First-principles data

Compound; Symmetry; Case; Method; Remark; Energy of formation [eV]
CoFeTi2Sb2; I-42d, tetragonal; Fe_Co (q = 0) defect, 24-atom host supercell, chemical potentials taken from the elemental phases; vdW-DF2; doubtful: it includes the strain energy of another functional's geometry; 0.96
CaAuAs; P31m; neutral As vacancy (next to 3 Au and 6 Ca), 27-atom cell, from the pure elements; MACE-MPA-0 (machine-learned potential); -; 1.70
ScLa3Sr3Se8; R-3m, rhombohedral; V_Sr (q = 0) defect, 30-atom host supercell, chemical potentials taken from the elemental phases; PET-OMAD-S (machine-learned potential); -; 2.46
GaNb4C2; R-3m, rhombohedral; V_Nb (q = 0) defect (site 2 of 2), 28-atom host supercell, chemical potentials taken from the elemental phases; DFT (PBEsol); -; 3.67
TaMo4S10; Cm; neutral S vacancy (site 7 of 10), 30-atom cell, from the pure elements; r2SCAN+D3(BJ); -; 3.28
Ag5IrSc6; Immm, orthorhombic; Ir_Sc (q = 0) defect (next to 6 Ag, 2 Ir and 6 Sc), 24-atom host supercell, chemical potentials taken from the elemental phases; hybrid DFT (HSE06); doubtful: it includes the strain energy of another functional's geometry; -0.61
Rh3Pt; I4/mmm; neutral Rh vacancy (site 1 of 2), 32-atom cell, Pt-rich; DFT (r2SCAN); -; 1.65
Sn4PdPt; P4/mmm, tetragonal; V_Sn (q = 0) defect, 24-atom host supercell, chemical potentials taken from the elemental phases; hybrid DFT (HSE06); doubtful: it includes the strain energy of another functional's geometry; 0.94
Hf5S6Se2Te2; Cm, monoclinic; V_Te (q = 0) defect (site 1 of 2), 30-atom host supercell, chemical potentials taken from the elemental phases; vdW-DF2; doubtful: it includes the strain energy of another functional's geometry; 2.16
Sn3Ge4Si5; P1, triclinic; V_Si (q = 0) defect (next to 2 Ge, 1 Si and 1 Sn), 24-atom host supercell, chemical potentials taken from the elemental phases; DFT (r2SCAN); -; 1.94
MgNi; P63/mmc; neutral Mg-on-Ni antisite, 36-atom cell, Ni-rich; MACE-MPA-0 (machine-learned potential); -; 1.01
Ga3NP2; Imm2, orthorhombic; Ga_P (q = 0) defect, 30-atom host supercell, chemical potentials taken from the elemental phases; DFT (PBEsol); -; 2.30
Zn5Ag5Ca2; Pmmm, orthorhombic; V_Ca (q = 0) defect (next to 6 Ag and 12 Zn), 24-atom host supercell, chemical potentials taken from the elemental phases; DFT (LDA); doubtful: it includes the strain energy of another functional's geometry; 2.92
Pd2Ca3As4; C2/m, monoclinic; V_Ca (q = 0) defect (site 1 of 2), 36-atom host supercell, chemical potentials taken from the elemental phases; PET-OMAD-S (machine-learned potential); -; 3.43
FrAsSe3; P21, monoclinic; Se_As (q = 0) defect, 30-atom host supercell, chemical potentials taken from the elemental phases; DFT (PBEsol); -; 0.88
Hf2CSn; R-3m, rhombohedral; V_Hf (q = 0) defect, 28-atom host supercell, chemical potentials taken from the elemental phases; r2SCAN+SOC; doubtful: it includes the strain energy of another functional's geometry; 2.97
Ca2PtPdSn4; Amm2; neutral Pd vacancy, 32-atom cell, from the pure elements; hybrid DFT (HSE06); doubtful: it includes the strain energy of another functional's geometry; 2.25
MoHfSi; Pnma, orthorhombic; V_Si (q = 0) defect, 24-atom host supercell, chemical potentials taken from the elemental phases; DFT (PBEsol); -; 4.07
Ca2AsH; Cmcm; neutral As vacancy, 32-atom cell, from the pure elements; SevenNet-l3i5 (machine-learned potential); -; 2.69
Sn3Ge3Si; Cm, monoclinic; Ge_Si (q = 0) defect (site 1 of 2), 42-atom host supercell, chemical potentials taken from the elemental phases; rSCAN; doubtful: it includes the strain energy of another functional's geometry; -0.22
AlGa2Pd4Ca; R-3m, rhombohedral; Al_Ga (q = 0) defect, 32-atom host supercell, chemical potentials taken from the elemental phases; DFT (r2SCAN); doubtful: a reported test of magnetic order or of stability may not show what is said of it; -0.39
AlGaHgS3Se; P1, triclinic; V_Ga (q = 0) defect, 35-atom host supercell, chemical potentials taken from the elemental phases; DFT (r2SCAN); -; 4.83
SnNb2Ti; P42/mmc, tetragonal; V_Ti (q = 0) defect, 32-atom host supercell, chemical potentials taken from the elemental phases; PET-MAD-S 1.6 (machine-learned potential); -; 2.50
BaTiO3 (barium titanate); C2/m, monoclinic; H_i (q = 0) defect, 30-atom host supercell, chemical potentials taken from the elemental phases; hybrid DFT (HSE06); doubtful: the cell isn't fully relaxed; 0.59